First-principles data

Within PBE, Sb2SeTe2 (010) (space group Pm, monoclinic) (film thickness 10.5 Å) is found to have a surface energy γ of 0.33 J m⁻².